elementary step TaBr₅* → TaBr₄* + Br* on the Si termination of TaSi₂(101̄2) at 7.9 nm⁻² Cl precoverage, slab area 1.53 × 10⁻¹⁴ cm² per cell by rev-vdW-DF2 (remark: the surface itself rearranges; counts from the reactant's rearranged layer; the top may be too high, as its layer is in a higher form than the reactant's; may include a further rebuilding of the surface) → d(Ta–Br) at the transition state for the bond being cleaved 3.55 angstrom, ν_imag of the transition state (magnitude, slab frozen) 15 cm^-1, net Bader charge of the adsorbate at the transition state -0.20 e, ΔE_ZPE‡ for the forward reaction -0.01 eV
third transition state in the aqueous cleavage of the Si-Si bond of SiH(OH)-SiH2 in the ring SiH(OH)(SiH2)4 (a cluster model of amorphous silicon) by OH⁻, 3 further explicit waters, etchant at 1 mol/L, associative path; at this point: H transfer by B3LYP-D4/C-PCM → r(Si–Si_leaving) 4.068 angstrom, imaginary frequency magnitude 1138 cm^-1
TiN(100) (clean surface), Co atom (bonded to 3 C and H, and to N of the surface) of intact adsorbed CoCp(CO)2, areal coverage of 0.86 per square nanometer by r2SCAN ΔSCF on r2SCAN+rVV10 geometries (remark: its lab check passed, but had no case like this; partly dissociated, with a bond stretched by over 18%; its calibration, in a metal, may not carry over; less sure for a transition metal in a compound) → BE(Co 2p3/2) relative to the Fermi edge with single-line experimental calibration 779.26 eV
Cl diffusion along the fcc Ir Σ3[11̄0](111) STGB by RPBE (remark: the same calculation in r2SCAN missed its lab check) → energy difference between substitutional Cl and the most stable state of Cl there 0.49 eV, energy of the Cl_Ir–V_Ir pair relative to the most stable Cl state there 0.00 eV
B1 magnesium oxide, F_O-V_Mg pair, charge state +2, total spin 3/2, approximate point group C2v by PBEsol on HSE06 geometries (remark: HSE06, which gave the structure, may spread the hole too far) → total net spin on fluorine atoms 0.00 electrons, total net spin on magnesium atoms -0.04 electrons, total net spin on oxygen atoms 3.04 electrons
(Na, F) co-substituted perovskite CaTiO₃ (1 Na on Ca sites and 1 F on O sites per 8 formula units), min-energy config. found, stress = 0, SG Pm, axes apc ≤ bpc ≤ cpc by DFT (PBEsol) (remark: not checked against measurements; the perovskite cell's tilts and polarity may come from its cation order; includes local shifts around the defects) → average a-axis polar displacement of titanium atoms 0.027 angstrom, polar displacement parallel to b averaged over titanium sites 0.000 angstrom, average polar shift of Ti in the c direction 0.095 angstrom
HfZrO₄ (HZO) (space group Pc), W_Hf center, ferroelectric orthorhombic phase with alternating (001) planes of Hf and Zr, q = -1, S = 3/2, near-C1 symmetry by PBEsol on HSE06 geometries → total net spin on hafnium atoms 0.07 electrons, total net spin on oxygen atoms 0.70 electrons, total net spin on tungsten atoms 1.98 electrons, total net spin on zirconium atoms 0.25 electrons
bare monoclinic-phase HfO₂ (001) substrate, F atom (in F3Si; bonded to Si; one of 2 alike) of reacted SiF4 (split into F3Si (on Hf and O) and F (on Hf)), areal coverage of 0.95 per square nanometer by r2SCAN on r2SCAN+rVV10 geometries (remark: the surface is metastable, as it has a lower form; other products may be lower) → net Bader charge of the fluorine atom in the ground state -0.82 e, Q_Bader of F (final state, incl. core-hole charge) 0.01 e, ΔN_Bader of the adsorbate (core-hole state minus ground state, overestimates charge transfer) 0.15, initial-state ΔBE(F 1s) range across like atoms (max − min) 0.15 eV
wurtzite Al₀.₆₇Sc₀.₃₃N(0001) capacitor with Ru(0001) electrodes under short-circuit boundary conditions, 8 cation planes thick, ordered alloy with zigzag chains of the rarer cation, hcp Ru strained to fit the film, abrupt single-domain model, with 1/3 N added for each outermost cation at its top interface, polarized away from the top interface, planes counted from the interface that the polarization points away from by r2SCAN+rVV10 (remark: not checked against measurements) → out-of-plane polar offset Δz(cation–anion) at cation plane 7 0.49 angstrom, out-of-plane polar offset Δz(cation–anion) at cation plane 8 0.53 angstrom
thermal ALD of W on W(110) from Cp2WH2, then HCHO, doses: 10 Pa for 2 s then 100 Pa for 10 s, with 5 s purges by a mean-field microkinetic model on optB88-vdW//rev-vdW-DF2 (worse than guessing on published processes) (remark: this model missed its lab check; the precursor already loosens a ligand as it lands; the model has no sink for the precursor's carbon, so any that stays limits growth; saturation is unsure, as dense layers rebuild the surface; no growth of W, with solid C favoured; that may be false, as this functional puts deposition too far uphill) → net W loading per cycle at T = 100 °C 0.00 atoms/nm², net W loading per cycle at T = 200 °C 0.00 atoms/nm², net W loading per cycle at T = 300 °C 0.00 atoms/nm², net W loading per cycle at T = 400 °C 0.00 atoms/nm²
Ni substituting for Ti at the coincidence interface of C54 TiSi₂(001) with Si-terminated 3C-SiC(111), 0.59 nm² per solute atom, 3:7 coincidence of surface unit cells, 10.7° in-plane rotation, strain in SiC of 1.6% and 1%, a-axis shortest and c-axis longest by DFT (PBEsol) (remark: not checked against measurements; an idealized interface, with no sites tried inside the SiC) → energy of the solute at its most stable segregation site minus that on a substitutional site in bulk TiSi₂ -1.51 eV
near-interface In_Hf in an a-HfO₂/a-InGa₃Zn₂O₈ stack, 5.7 Å from interface 2 in a-HfO₂, coordinated by 7 O by hybrid DFT (HSE06) (remark: one site in one model) → net spin polarization N↑ − N↓ in charge state +1 0.00 Bohr magnetons, In–O bond length, the shortest bond of the In atom, in charge state +1 2.045 angstrom, intrinsic atomic orbital charge, In atom, q = +1 1.18 e